When aluminum substituting for gallium in GaPt4Sc5 in P4/mmm (1 of 4 replaced) is calculated with DFT-PBEsol, the substitution energy is 0.33 eV. In the lab, undoped BN (zincblende, F-43m) shows a band gap of 6.4 eV (300 K, indirect). When arsenic substituting for boron in zinc-blende boron nitride (1 of 27 replaced) is calculated with DFT-HSE06, the theoretical widest gap near the Fermi level is 4.025 eV. We ran DFT-r2SCAN on the (11-20) surface plane of CaScSe2 in R-3m (7.9 Å thick film) and found that its density of states within about 0.2 eV of the Fermi level is 0.588 states/eV per atom. When the (010) surface plane of FeNb2O6 (iron(II) niobate) in C2/m (5.6 Å thick film) is calculated with HSEsol, the ionization energy is 5.11 eV. We ran DFT-PBEsol on Ag4Mg5Zn in P4/mmm and found that its volume is 17.6 Å³/atom. We ran DFT-r2SCAN on a neutral silicon vacancy (site 2 of 4) in Co3Ni3Si4 in Pmm2 (30 atoms/cell) and found that its density of states within about 0.4 eV of the Fermi level is 0.620 states/eV per atom, its spin polarisation near the Fermi level is -30.09 %, its net spin moment of the cell is 10.4 μB and its largest spin moment on one atom is 1.383 μB. We ran DFT-r2SCAN on the (010) surface plane of CaN6Zr5 in C2/m (9.7 Å thick film) and found that its mean distance to the nearest neighbour is 2.212 Å, its distance between the film's outermost nuclei is 8.069 Å and its shortest distance between two atoms is 2.116 Å. When the (100) surface plane of Mo4NbW in Cmm2 (6.3 Å thick film) is calculated with HISS, the density of states within about 0.2 eV of the Fermi level is 0.578 states/eV per atom. When Ag4AlGa3Se8 in P1 is calculated with DFT-HSE06, the mean electron effective mass is 0.13 m_e. When Ca2MgNi2O6 in Amm2 is calculated with BEEF-vdW, the net magnetic moment is 0.16 μB/atom. When the (110) surface plane of Pd3PtW2 in Pmm2 (9.0 Å thick film) is calculated with DFT-r2SCAN, the theoretical band gap is 0.00 eV. When CaSr8 in I4/mmm is calculated with DFT-r2SCAN, the lattice constant a is 12.79 Å, the lattice constant c is 6.065 Å, the density is 2.482 g/cm³, the mean distance to the nearest neighbour is 4.212 Å and the shortest distance between two atoms is 4.189 Å. We ran r²SCAN+SOC on Sc substituting for Hf (6-fold site) in Hf3Co4Ge2Si2 in C2/m (1 in 9) (remark: doubtful: it includes the strain energy of another functional's geometry) and found that its substitution energy is -0.29 eV. We ran DFT-PBEsol on AlLaNbO8Ta in P2 (remark: doubtful: the cell and its end members may not have kept one structure) and found that its energy of mixing from LaAlTa2O8 and LaAlNb2O8 in the P2 structure is -1.396 meV/atom. When CoIrPt4Al8 in C2/m is calculated with MACE-MPA-0 (machine-learned potential), the transverse speed of sound in a polycrystal is 2.769 km/s and the elastic Debye temperature is 372.1 K. When the (010) surface plane of Ga2PSb in Cm (10.2 Å thick film) is calculated with DFT-HSE06, the theoretical band gap is 1.31 eV. When cobalt substituting for zinc in ilmenite zinc metastannate (1 of 8 replaced) is calculated with DFT-HSE06 (remark: doubtful: it includes the strain energy of another functional's geometry), the substitution energy is -0.15 eV. When B substituting for C (site 1 of 2) in Na2Ca2C3O9 in Amm2 (1 in 6) is calculated with r²SCAN+rVV10, the substitution energy is -0.39 eV. We ran HSEsol on the (110) surface plane of Pd3Sc2Y in P4/mmm (9.4 Å thick film) and found that its work function is 3.38 eV. We ran DFT-PBEsol on Mo2Nb in I4/mmm and found that its density of states within about 0.2 eV of the Fermi level is 0.478 states/eV per atom and its mean Fermi velocity is 7.782 10⁵ m/s. We ran DFT-PBEsol on AgCl6Rb2Rh in Fm-3m and found that its elastic constant C44 is 12.54 GPa, its Poisson's ratio (Hill average) is 0.335, its longitudinal speed of sound in a polycrystal is 3.843 km/s, its transverse speed of sound in a polycrystal is 1.916 km/s and its elastic Debye temperature is 221.1 K. When AsTe2 in P-3m1 is calculated with PBEsol+D3(BJ) (remark: doubtful), the mean Fermi velocity is 9.363 10⁵ m/s. When hafnium substituting for zinc (site 2 of 2) in 4H-zinc sulphide (1 of 16 replaced) is calculated with MACE-MPA-0 (machine-learned potential), the substitution energy is -0.09 eV. When Zr2TiIr2In3 in Amm2 is calculated with MACE-MPA-0 (machine-learned potential), the shear modulus (Hill average) is 48.60 GPa, the Young's modulus (Hill average) is 129.3 GPa, the Poisson's ratio (Hill average) is 0.330, the longitudinal speed of sound in a polycrystal is 4.334 km/s, the transverse speed of sound in a polycrystal is 2.184 km/s and the elastic Debye temperature is 270.7 K.